Calculated properties

[hybrid DFT (HSE06)] diamond-cubic Ge [Fd-3m], N on Ge's site next to interstitial O, net spin 0 μB at charge +1 and 1 μB at charge 0 (remark: such energies were too low in their lab check): vertical emission energy for recombination of a conduction band electron with the defect in charge state +1 = 0.36 eV, vertical photoionisation energy for hole release from charge state +1 = 0.43 eV
[DFT (r2SCAN)] antiferrodistortive STO, silver incorporated on the titanium sublattice (Ag_Ti), M_tot = 2 μ_B at q = -1, M_tot = 1 μ_B at q = -2 (remark: depends on the cell's size; may include a distortion of the host itself; such energies were too low in their lab check): vertical emission energy for recombination of a conduction band electron with the defect in charge state -1 = 0.23 eV, E_abs for electron photoemission to the conduction band from q = -2 (vertical) = 1.98 eV, vertical emission energy for radiative hole capture at charge state -2 = 0.32 eV, vertical photoionisation energy for hole release from charge state -1 = 2.07 eV
[DFT (r2SCAN)] alpha-quartz GeO2 [P3121], B on Ge's site, net spin 2 μB at charge +1 and 1 μB at charge 0, in a metastable form at charge 0 (remark: the same atoms are lower as another defect; such energies were too low in their lab check): vertical emission energy for recombination of a conduction band electron with the defect in charge state +1 = 3.26 eV, vertical photoionisation energy for hole release from charge state +1 = 0.96 eV
[DFT (r2SCAN)] 4H-silicon carbide, aluminum incorporated on the carbon sublattice (Al_C), at the k site of the C sublattice, magnetization 1 μB (charge state +2) and 2 μB (charge state +1), metastable geometry in charge state +1 (remark: the same atoms are lower as another defect; a lower electronic state was found; the spin is unsure; such energies were too low in their lab check): vertical emission energy for recombination of a conduction band electron with the defect in charge state +2 = 0.99 eV, E_abs for electron photoemission to the conduction band from q = +1 (vertical) = 2.54 eV, vertical emission energy for radiative hole capture at charge state +1 = 0.07 eV, vertical photoionisation energy for hole release from charge state +2 = 1.61 eV
[DFT (r2SCAN)] hafnia (HfO2) [Pca21], magnesium incorporated on the hafnium sublattice (Mg_Hf), M_tot = 1 μ_B at q = -1, M_tot = 0 μ_B at q = -2 (remark: one charge is never the lowest (negative U); such energies were too low in their lab check): vertical emission energy for recombination of a conduction band electron with the defect in charge state -1 = 3.32 eV, vertical photoionisation energy for hole release from charge state -1 = 1.62 eV
[hybrid DFT (HSE06)] ordered Hf0.5Zr0.5O2 [Pc], sulfur incorporated on the oxygen sublattice (S_O), O site, CN = 2 Hf + 1 Zr, ⟨d⟩ = 2.11 Å, M = 1 μB (q = +1) and 0 μB (q = 0) (remark: one charge is never the lowest (negative U); the host also self-traps holes; such energies were too low in their lab check): vertical emission energy for radiative hole capture at charge state 0 = 0.61 eV, vertical photoionisation energy for hole release from charge state +1 = 2.53 eV
[hybrid DFT (HSE06)] cubic yttria [Ia-3], cobalt incorporated on the yttrium sublattice (Co_Y), Y site in a shell of 6 O, mean radius 2.28 Å, charge states -1 and -2 with net moments of 3 μB and 2 μB respectively, the -1 state being metastable (remark: the host also self-traps holes; such energies were too low in their lab check): vertical emission energy for radiative hole capture at charge state -2 = 3.47 eV
[DD-r²SCAN] zinc-blende gallium arsenide [F-43m], iron incorporated on the gallium sublattice (Fe_Ga), M_tot = 5 μ_B at q = 0, M_tot = 4 μ_B at q = -1 (remark: such values missed their lab check): vertical emission energy for recombination of a conduction band electron with the defect in charge state 0 = 0.71 eV, E_abs for electron photoemission to the conduction band from q = -1 (vertical) = 0.86 eV, vertical emission energy for radiative hole capture at charge state -1 = 0.49 eV, vertical photoionisation energy for hole release from charge state 0 = 0.64 eV